Calculated properties

GeOF2 [P21, #4]; r2SCAN+rVV10; modulus of rigidity: 13.9 GPa; elastic modulus (E): 32.8 GPa; lateral contraction ratio ν: 0.18; theoretical density: 3.93 g cm⁻³; B: 16.6 GPa; universal elastic anisotropy index: 0.50
TaNi4Ga3 [R-3m]; r2SCAN meta-GGA; modulus of rigidity: 54.9 GPa; elastic modulus (E): 150 GPa; lateral contraction ratio ν: 0.37; theoretical density: 10.3 g cm⁻³; B: 186 GPa; universal elastic anisotropy index: 1.5
Na9U3Si4O20F2 [P2/m, #10]; r2SCAN+U; modulus of rigidity: 36.3 GPa; elastic modulus (E): 93.0 GPa; lateral contraction ratio ν: 0.28; theoretical density: 4.53 g cm⁻³; B: 68.9 GPa; universal elastic anisotropy index: 0.47
La3AsTe2 [C2/m, #12]; r2SCAN+rVV10; modulus of rigidity: 33.5 GPa; elastic modulus (E): 85.4 GPa; lateral contraction ratio ν: 0.27; theoretical density: 6.40 g cm⁻³; B: 63.0 GPa; universal elastic anisotropy index: 2.2